First-principles data

r2SCAN+rVV10 gives non-crystalline Ge45As8Se28S19 (remark: a learned potential made the glass) a material density of 4.357 g cm⁻³, a Young modulus of 31.5 GPa, an average CN of 2.96, an average bond distance of 2.414 angstrom and a formation energy E_f of -0.129 eV/atom. r2SCAN+rVV10 predicts that non-crystalline 60HfO2-25ZrO2-15SiO2 (mol%) (remark: a learned potential made the glass) has a material density of 7.415 g cm⁻³, a Young modulus of 141 GPa, a mean cationic coordination number ⟨CN⟩ of 6.10, an average bond distance of 2.064 angstrom and a formation energy E_f of -3.59 eV/atom. r2SCAN+rVV10 predicts that amorphous Al63Zr37 oxynitride with 49% N (remark: a learned potential made the glass) has a material density of 4.181 g cm⁻³, a Young modulus of 171 GPa, a mean cationic coordination number ⟨CN⟩ of 4.78, an average bond distance of 1.988 angstrom and a formation energy E_f of -2.37 eV/atom. r2SCAN+rVV10 gives non-crystalline 63ZnO-28.3SnO2-8.7In2O3 (mol%) (remark: a learned potential made the glass) a material density of 6.123 g cm⁻³, a Young modulus of 105 GPa, a mean cationic coordination number ⟨CN⟩ of 4.87, an average bond distance of 2.047 angstrom and a formation energy E_f of -1.66 eV/atom. r2SCAN+rVV10 gives amorphous Si–O–N (36.8 at.% Si, 42.3 at.% O and 20.9 at.% N) (remark: a learned potential made the glass) a material density of 2.479 g cm⁻³, a Young modulus of 117 GPa, a mean cationic coordination number ⟨CN⟩ of 4.00, an average bond distance of 1.671 angstrom and a formation energy E_f of -2.22 eV/atom. r²SCAN gives a-Mo42Cu36Al22 (remark: a learned potential made the glass) a material density of 8.050 g cm⁻³, an average CN of 12.4, an average bond distance of 2.724 angstrom and a formation energy E_f of 0.0940 eV/atom. r2SCAN+rVV10 predicts that non-crystalline 80.2Ta2O5-19.8HfO2 (mol%) (remark: a learned potential made the glass) has a material density of 7.620 g cm⁻³, a Young modulus of 88.8 GPa, a mean cationic coordination number ⟨CN⟩ of 5.61, an average bond distance of 1.972 angstrom and a formation energy E_f of -3.08 eV/atom. r2SCAN+rVV10 gives non-crystalline Ge49In15Te36 (remark: a learned potential made the glass) a material density of 5.634 g cm⁻³, a Young modulus of 40.8 GPa, an average CN of 3.42, an average bond distance of 2.680 angstrom and a formation energy E_f of -0.00654 eV/atom. r2SCAN+rVV10 predicts that non-crystalline 74.2ZrO2-12.4Al2O3-13.5TiO2 (mol%) (remark: a learned potential made the glass) has a material density of 4.918 g cm⁻³, a Young modulus of 144 GPa, a mean cationic coordination number ⟨CN⟩ of 6.03, an average bond distance of 2.058 angstrom and a formation energy E_f of -3.53 eV/atom. r2SCAN+rVV10 predicts that non-crystalline Ge24As8Se68 (remark: a learned potential made the glass) has a material density of 4.109 g cm⁻³, a Young modulus of 13.9 GPa, an average CN of 2.57, an average bond distance of 2.387 angstrom and a formation energy E_f of -0.156 eV/atom. r²SCAN predicts that a-Ni60Co24B16 (remark: a learned potential made the glass) has a material density of 8.532 g cm⁻³, an average CN of 12.0, an average bond distance of 2.402 angstrom and a formation energy E_f of 0.0129 eV/atom. r2SCAN+rVV10 predicts that non-crystalline 56.2In2O3-43.8ZnO (mol%) (remark: a learned potential made the glass) has a material density of 6.615 g cm⁻³, a Young modulus of 101 GPa, a mean cationic coordination number ⟨CN⟩ of 5.22, an average bond distance of 2.119 angstrom and a formation energy E_f of -1.72 eV/atom. r2SCAN+rVV10 predicts that non-crystalline Hf0.77Si0.15Zr0.08O1.405N0.396 (remark: a learned potential made the glass) has a material density of 8.133 g cm⁻³, a Young modulus of 127 GPa, a mean cationic coordination number ⟨CN⟩ of 5.75, an average bond distance of 2.075 angstrom and a formation energy E_f of -3.10 eV/atom. r2SCAN+rVV10 gives non-crystalline 22.7Ta2O5-42.9HfO2-27GeO2-7.4WO3 (mol%) (remark: a learned potential made the glass) a material density of 7.162 g cm⁻³, a Young modulus of 89.2 GPa, a mean cationic coordination number ⟨CN⟩ of 5.48, an average bond distance of 1.974 angstrom and a formation energy E_f of -2.92 eV/atom. r2SCAN+rVV10 predicts that non-crystalline 57.5In2O3-42.5HfO2 (mol%) (remark: a learned potential made the glass) has a material density of 7.637 g cm⁻³, a Young modulus of 113 GPa, a mean cationic coordination number ⟨CN⟩ of 5.80, an average bond distance of 2.143 angstrom and a formation energy E_f of -2.35 eV/atom. r2SCAN+rVV10 predicts that amorphous As42Ge13Se45 (remark: a learned potential made the glass) has a material density of 4.455 g cm⁻³, a Young modulus of 17.5 GPa, an average CN of 2.68, an average bond distance of 2.435 angstrom and a formation energy E_f of -0.0491 eV/atom. r2SCAN+rVV10 gives non-crystalline Si0.87Sr0.07B0.06O1.312N0.392 (remark: a learned potential made the glass) a material density of 2.634 g cm⁻³, a Young modulus of 84.9 GPa, a mean cationic coordination number ⟨CN⟩ of 4.12, an average bond distance of 1.770 angstrom and a formation energy E_f of -2.45 eV/atom. r2SCAN+rVV10 predicts that non-crystalline Sb25Ga14Te61 (remark: a learned potential made the glass) has a material density of 5.675 g cm⁻³, a Young modulus of 21.7 GPa, an average CN of 2.82, an average bond distance of 2.801 angstrom and a formation energy E_f of -0.104 eV/atom. r2SCAN+rVV10 predicts that non-crystalline Sb34Te66 (remark: a learned potential made the glass) has a material density of 5.916 g cm⁻³, a Young modulus of 22.4 GPa, an average CN of 2.58, an average bond distance of 2.900 angstrom and a formation energy E_f of 0.00921 eV/atom. r2SCAN+rVV10 gives amorphous Ta56Si44 oxide (remark: a learned potential made the glass) a material density of 5.160 g cm⁻³, a Young modulus of 76.8 GPa, a mean cationic coordination number ⟨CN⟩ of 4.79, an average bond distance of 1.818 angstrom and a formation energy E_f of -2.99 eV/atom. r²SCAN predicts that a-W42Mo31Si27 (remark: a learned potential made the glass) has a material density of 12.51 g cm⁻³, an average CN of 12.5, an average bond distance of 2.807 angstrom and a formation energy E_f of 0.0833 eV/atom. r2SCAN+rVV10 predicts that non-crystalline 34.2Nb2O5-36.2TiO2-29.5ZrO2 (mol%) (remark: a learned potential made the glass) has a material density of 4.530 g cm⁻³, a Young modulus of 93.3 GPa, a mean cationic coordination number ⟨CN⟩ of 5.86, an average bond distance of 2.005 angstrom and a formation energy E_f of -3.11 eV/atom. r2SCAN+rVV10 gives non-crystalline 27.5Al2O3-37.7SiO2-17.4Y2O3-17.4HfO2 (mol%) (remark: a learned potential made the glass) a material density of 4.365 g cm⁻³, a Young modulus of 114 GPa, a mean cationic coordination number ⟨CN⟩ of 5.09, an average bond distance of 1.975 angstrom and a formation energy E_f of -3.37 eV/atom. r²SCAN gives a-Zr53Co31Al16 (remark: a learned potential made the glass) a material density of 6.619 g cm⁻³, an average CN of 12.1, an average bond distance of 2.935 angstrom and a formation energy E_f of -0.189 eV/atom.